DFT results

With rev-vdW-DF2, we obtain for Sb_Ge (site 2 of 3) in ordered Ge0.875Si0.125 [R3] (1 in 28) a density of states within about 0.4 eV of the Fermi energy of 0.245 states/eV per atom.
With GFN1-xTB (tight binding), we obtain for As_S (site 3 of 3) in NbWS3Se [P3m1] (16.7% As) a density of states within about 0.4 eV of the Fermi energy of 0.751 states/eV per atom.
With WC, we obtain for ordered Hf0.5Zr0.5Si2 [F222] a density of states within about 0.4 eV of the Fermi energy of 0.332 states/eV per atom.
Calculations on S_Se (site 4 of 4) in niobium tungsten molybdenum selenide (NbWMo2Se8) [P-6m2] (1 in 24) with rev-vdW-DF2 yield a density of states within about 0.4 eV of the Fermi energy of 0.248 states/eV per atom.
Calculations on iridium palladium nickel silicide (Ir2PdNi3Si3) [Amm2] with GGA-PBEsol yield a density of states within about 0.4 eV of the Fermi energy of 0.468 states/eV per atom and a ΔE_mix vs. P-62m PdNiSi and P-62m IrNiSi of -3.677 meV/atom.
With GGA-PBE, we obtain for a neutral Ge vacancy (site 2 of 5) in Si2Ge5C [P3m1] (32-atom cell) a density of states within about 0.4 eV of the Fermi energy of 0.229 states/eV per atom.
With PBE+D3(BJ), we obtain for Bi_Se (site 3 of 4) in ordered Ta0.5Nb0.5WSe4 [Pmm2] (1 in 16) a density of states within about 0.4 eV of the Fermi energy of 0.317 states/eV per atom.
With PBE+D3(BJ), we obtain for a neutral S vacancy (next to 2 Mo and 1 Ti) in TiMo2TaS8 [Pmm2] (24-atom cell) a density of states within about 0.4 eV of the Fermi energy of 0.453 states/eV per atom.
With GFN1-xTB (tight binding), we obtain for Ge2SiC [P-4m2] a density of states within about 0.4 eV of the Fermi energy of 0.127 states/eV per atom.
With GGA-PBE, we obtain for CoNiSi4 [R-3m] a density of states within about 0.4 eV of the Fermi energy of 0.187 states/eV per atom.
With PW91, we obtain for strontium chromium nitride (Sr3CrN3) [P63/m] a density of states within about 0.4 eV of the Fermi energy of 0.282 states/eV per atom.
With GGA-PBEsol, we obtain for niobium sulfide (Nb3S4) [P63/m] (remark: doubtful) a density of states within about 0.4 eV of the Fermi energy of 0.389 states/eV per atom.
With GGA-PBEsol, we obtain for Sn_In in In2Ga4P3Sb3 [Pmm2] (1 in 4) (remark: doubtful) a density of states within about 0.4 eV of the Fermi energy of 0.165 states/eV per atom.
Calculations on Pt_Au in Mg5Au intermetallic [R32] (1 in 4) with rVV10 (remark: doubtful) yield a density of states within about 0.4 eV of the Fermi energy of 0.347 states/eV per atom.
With PBE+D3(BJ), we obtain for Pt6SeS5Te6 [P31m] a density of states within about 0.4 eV of the Fermi energy of 0.390 states/eV per atom and a ΔE_mix vs. P-3m1 PtSTe and P-3m1 PtSeTe of 1.540 meV/atom.
Calculations on neutral V_Ta (next to 4 As and 2 P) in ordered TaAs0.5P0.5 [Imm2] (36-atom cell) with SCAN yield a density of states within about 0.4 eV of the Fermi energy of 0.335 states/eV per atom.
Calculations on Ge_Sb in half-Heusler NiMnSb (1 in 8) with GGA-PBEsol yield a density of states within about 0.4 eV of the Fermi energy of 0.304 states/eV per atom, a spin polarisation near the Fermi level of 69.32 %, a net μ_spin per cell of 31 Bohr magnetons and a maximum local spin moment of 3.615 Bohr magnetons.
Calculations on neutral V_Al in ordered AlP0.5As0.5 [R-3m] (52-atom cell) with PBE+D3(BJ) yield a density of states within about 0.4 eV of the Fermi energy of 0.356 states/eV per atom.
Calculations on a neutral Ta vacancy (site 2 of 2) in TaC [P63mc] (32-atom cell) with GGA-PBE yield a density of states within about 0.4 eV of the Fermi energy of 0.382 states/eV per atom.
Calculations on In3AlGa2As3Sb3 [P31m] with r²SCAN yield a density of states within about 0.4 eV of the Fermi energy of 0.078 states/eV per atom.
With GGA-PBEsol, we obtain for neutral V_C (site 5 of 5) in aluminum hafnium zirconium carbide (Al4HfZrC5) [R3m] (33-atom cell) a density of states within about 0.4 eV of the Fermi energy of 0.083 states/eV per atom.
With GGA-PBE, we obtain for Ti2SiGe [P21/m] a density of states within about 0.4 eV of the Fermi energy of 0.450 states/eV per atom.
With GGA-PBE, we obtain for Ga_Al in titanium tantalum aluminum carbide (Ti3Ta3Al2C4) [P-3m1] (16.7% Ga) a density of states within about 0.4 eV of the Fermi energy of 0.296 states/eV per atom.
Calculations on Hf4Sn3 intermetallic [P6/mmm] with GGA-PBE yield a density of states within about 0.4 eV of the Fermi energy of 0.610 states/eV per atom.